DFT-r2SCAN predicts that In₂Sc₅YN₈ (space group R3m, rhombohedral) (+4.5% uniaxial strain parallel to [11-20]) has a mean atomic volume of 12 Å³ per atom.

PBE+U gives Ni₃SO₆ (space group R-3, rhombohedral) a mean atomic volume of 10 Å³ per atom.